First-principles data

We ran HSE06 on Mg on Cu's site in Cu10Te4S13 (space group Cm) (site 4b at 0.21 0.25 0.5) (remark: further charges may be stable) and found that its (+/0) thermodynamic transition level above the valence band edge is 1.18 eV and its (+/0) thermodynamic transition level below the conduction band edge is 0.07 eV.
We ran r²SCAN with HSE06 band edges on the Ge vacancy in monoclinic Al2Ge2O7 (space group C2/c) (remark: further charges may be stable) and found that its (2−/4−) thermodynamic transition level above the valence band edge is 4.31 eV and its (2−/4−) thermodynamic transition level below the conduction band edge is 1.31 eV.
When a Cd-on-Ga antisite defect in wurtz-stannite AgCd2GaS4 is calculated with r²SCAN with HSE06 band edges, the (0/−) thermodynamic transition level above the valence band edge is 0.68 eV and the (0/−) thermodynamic transition level below the conduction band edge is 1.54 eV.
When the Se vacancy in orthorhombic Bi4Se3S3 (space group Pmc21) (site 2a at 0 0.05 0.71) is calculated with r²SCAN+rVV10 with HSE06 band edges (remark: further charges may be stable), the (2+/0) thermodynamic transition level above the valence band edge is 1.33 eV and the (2+/0) thermodynamic transition level below the conduction band edge is 0.35 eV.
We ran r²SCAN+rVV10 with HSE06 band edges on a Mg self-interstitial in orthorhombic Ba2MgBi2 (space group Cmc21) (remark: further charges may be stable) and found that its (2+/+) thermodynamic transition level above the valence band edge is 0.82 eV and its (2+/+) thermodynamic transition level below the conduction band edge is 0.13 eV.
When a Pr substitutional on Cd in orthorhombic Cd2BeO3 (space group Cmc21) is calculated with HSE06 (remark: further charges may be stable; 4f levels left out), the (+/0) thermodynamic transition level above the valence band edge is 2.12 eV and the (+/0) thermodynamic transition level below the conduction band edge is 0.03 eV.
We ran r²SCAN+rVV10 with HSE06 band edges on Ge on P's site in Sr3P4 (space group Fdd2) (site 16b at 0.08 0.5 1.0) and found that its (+/0) thermodynamic transition level above the valence band edge is 0.33 eV, its (+/0) thermodynamic transition level below the conduction band edge is 1.16 eV, its (0/−) thermodynamic transition level above the valence band edge is 0.79 eV and its (0/−) thermodynamic transition level below the conduction band edge is 0.71 eV.
We ran HSE06 on an Al–Al defect pair (Al_Zn–Al_Zn) in cubic zinc telluride (space group F-43m) and found that its (2+/0) thermodynamic transition level above the valence band edge is 1.74 eV and its (2+/0) thermodynamic transition level below the conduction band edge is 0.50 eV.
When Al on Zn's site in KZn4P3 (space group R-3m) (site 6c at 0 0 0.41) is calculated with HSE06 (remark: further charges may be stable), the (+/0) thermodynamic transition level above the valence band edge is 1.20 eV and the (+/0) thermodynamic transition level below the conduction band edge is 0.00 eV.
When an As–P defect pair (As_Si–P_Ge) in zinc-blende SiGe (space group F-43m) (an ordered alloy) is calculated with r²SCAN (remark: As_Si–P_Ge(+2) can rearrange into a lower defect; As_Si–P_Ge can rearrange into a lower defect), the (2+/+) thermodynamic transition level above the valence band edge is 0.07 eV.
We ran r²SCAN with HSE06 band edges on K on Ba's site in BaMoO3(SeO3) (space group P21/c) and found that its (0/−) thermodynamic transition level above the valence band edge is 1.08 eV and its (0/−) thermodynamic transition level below the conduction band edge is 3.34 eV.
We ran r²SCAN with HSE06 band edges on a Si self-interstitial in orthorhombic beryllium silicon nitride (space group Pna21) (remark: further charges may be stable) and found that its (−/2−) thermodynamic transition level above the valence band edge is 5.71 eV and its (−/2−) thermodynamic transition level below the conduction band edge is 0.80 eV.
When an In substitutional on Cd in rhombohedral CdGa4As4Se (space group R3m) is calculated with HSE06, the (+/0) thermodynamic transition level above the valence band edge is 1.11 eV and the (+/0) thermodynamic transition level below the conduction band edge is 0.00 eV.
We ran PBE0 on Al on Hf's site next to La on Hf's site in HfO2 (space group Pca21) (remark: the host may rearrange around Al_Hf–La_Hf(0)) and found that its (0/2−) thermodynamic transition level above the valence band edge is 1.98 eV.
We ran r²SCAN with HSE06 band edges on the O vacancy in orthorhombic calcium stannate (space group Pnma) (site 8d at 0.2 0.55 0.7) and found that its (2+/+) thermodynamic transition level above the valence band edge is 2.86 eV, its (2+/+) thermodynamic transition level below the conduction band edge is 1.32 eV, its (+/0) thermodynamic transition level above the valence band edge is 2.99 eV and its (+/0) thermodynamic transition level below the conduction band edge is 1.20 eV.
We ran HSE06 on interstitial H in Sr2InNbO6 (space group P21/c) and found that its (+/−) thermodynamic transition level above the valence band edge is 4.27 eV and its (+/−) thermodynamic transition level below the conduction band edge is 1.01 eV.
We ran r²SCAN+rVV10 with HSE06 band edges on Zn on Ga's site in In2GaF5 (space group C2/c) (remark: further charges may be stable) and found that its (0/−) thermodynamic transition level above the valence band edge is 1.04 eV and its (0/−) thermodynamic transition level below the conduction band edge is 1.87 eV.
When Ca vacancy in aragonite CaCO3 (space group Pnma) is calculated with r²SCAN with HSE06 band edges (remark: further charges may be stable), the (−/2−) thermodynamic transition level above the valence band edge is 2.21 eV and the (−/2−) thermodynamic transition level below the conduction band edge is 4.01 eV.
We ran HSE06 on a Ba-on-Li antisite defect in hexagonal LiBaAs (space group P-6m2) and found that its (+/0) thermodynamic transition level above the valence band edge is 1.22 eV and its (+/0) thermodynamic transition level below the conduction band edge is 0.00 eV.
When the B vacancy in dolomite-type CaSn(BO3)2 is calculated with r²SCAN with HSE06 band edges (remark: further charges may be stable), the (3+/2+) thermodynamic transition level above the valence band edge is 0.03 eV, the (3+/2+) thermodynamic transition level below the conduction band edge is 5.86 eV, the (2+/+) thermodynamic transition level above the valence band edge is 1.00 eV, the (2+/+) thermodynamic transition level below the conduction band edge is 4.88 eV, the (+/−) thermodynamic transition level above the valence band edge is 2.67 eV and the (+/−) thermodynamic transition level below the conduction band edge is 3.22 eV.
We ran PBE0 on a Sn–vacancy defect pair (Sn_In–V_In) in c-indium oxide (remark: the host may rearrange around Sn_In–v_In(+2); the host may rearrange around Sn_In–v_In(+1)) and found that its (2+/+) thermodynamic transition level above the valence band edge is 0.97 eV.
When a Li interstitial defect in anti-CdCl2-type cesium oxide is calculated with HSE06, the (+/0) thermodynamic transition level above the valence band edge is 2.21 eV and the (+/0) thermodynamic transition level below the conduction band edge is 0.05 eV.
When a Hg-on-Cu antisite defect in wurtzite-stannite Cu2HgSiSe4 is calculated with HSE06, the (+/0) thermodynamic transition level above the valence band edge is 1.05 eV and the (+/0) thermodynamic transition level below the conduction band edge is 0.00 eV.
We ran r²SCAN with HSE06 band edges on Sc vacancy in Sc6MoO12 (space group R-3) and found that its (3+/2+) thermodynamic transition level above the valence band edge is 0.79 eV, its (3+/2+) thermodynamic transition level below the conduction band edge is 3.01 eV, its (2+/+) thermodynamic transition level above the valence band edge is 1.37 eV, its (2+/+) thermodynamic transition level below the conduction band edge is 2.43 eV, its (+/0) thermodynamic transition level above the valence band edge is 1.48 eV and its (+/0) thermodynamic transition level below the conduction band edge is 2.32 eV.
When a C–La defect pair (C_Al–La_Al) in α-alumina is calculated with r²SCAN (remark: C_Al–La_Al(-4) has rearranged away from the named sites; the host may rearrange around C_Al–La_Al(-4); C_Al–La_Al(-4) may not be converged; C_Al–La_Al(-5) can rearrange into a lower defect; C_Al–La_Al(-5) has rearranged away from the named sites; the host may rearrange around C_Al–La_Al(-5); C_Al–La_Al(-5) may not be converged), the (4−/5−) thermodynamic transition level above the valence band edge is 6.06 eV.
We ran HSE06 on W on Zn's site in Sr2ZnWO6 (space group P21/c) (remark: The perfect crystal gains by a distortion that a defect or a carrier set off in another calculation, so it is probably unstable at 0 K, and these numbers are for the undistorted form) and found that its (+/0) thermodynamic transition level above the valence band edge is 4.07 eV, its (+/0) thermodynamic transition level below the conduction band edge is 0.52 eV, its (0/−) thermodynamic transition level above the valence band edge is 4.12 eV, its (0/−) thermodynamic transition level below the conduction band edge is 0.47 eV, its (−/2−) thermodynamic transition level above the valence band edge is 4.19 eV and its (−/2−) thermodynamic transition level below the conduction band edge is 0.39 eV.
We ran PBE0 on a Li substitutional on Zn in monoclinic IGZO (space group P2/m) (an ordered alloy) and found that its (+/0) thermodynamic transition level above the valence band edge is 0.57 eV and its (0/−) thermodynamic transition level above the valence band edge is 0.98 eV.
We ran DD-RSH-CAM on a P substitutional on Si in monoclinic ZrSi2O6 (space group C2/c) (remark: further charges may be stable) and found that its (+/0) thermodynamic transition level above the valence band edge is 7.25 eV, its (+/0) thermodynamic transition level below the conduction band edge is 1.93 eV, its (0/−) thermodynamic transition level above the valence band edge is 7.77 eV and its (0/−) thermodynamic transition level below the conduction band edge is 1.41 eV.
We ran HSE06 on a Sr substitutional on Ag in orthorhombic AgMgVO4 (space group Pnma) and found that its (+/0) thermodynamic transition level above the valence band edge is 2.49 eV and its (+/0) thermodynamic transition level below the conduction band edge is 1.32 eV.
We ran HSE06 on an Ag-on-Bi antisite defect in orthorhombic Ag2BiSbSe4 (space group Imma) (remark: further charges may be stable) and found that its (0/−) thermodynamic transition level above the valence band edge is 0.00 eV, its (0/−) thermodynamic transition level below the conduction band edge is 0.66 eV, its (−/2−) thermodynamic transition level above the valence band edge is 0.00 eV and its (−/2−) thermodynamic transition level below the conduction band edge is 0.66 eV.
We ran r²SCAN+rVV10 with HSE06 band edges on the S vacancy in orthorhombic HfP2S6 (space group Fdd2) (site 16b at 0.01 0.22 0.99) (remark: further charges may be stable; From another starting structure this defect rearranged the whole cell, so a lower form exists, its energies are upper limits, and its levels may be wrong) and found that its (+/0) thermodynamic transition level above the valence band edge is 0.17 eV and its (+/0) thermodynamic transition level below the conduction band edge is 3.07 eV.
We ran HSE06 on a La–Ti defect pair (La_Hf–Ti_Hf) in zircon-type hafnium silicate and found that its (−/2−) thermodynamic transition level above the valence band edge is 4.10 eV, its (−/2−) thermodynamic transition level below the conduction band edge is 3.14 eV, its (2−/3−) thermodynamic transition level above the valence band edge is 6.62 eV and its (2−/3−) thermodynamic transition level below the conduction band edge is 0.62 eV.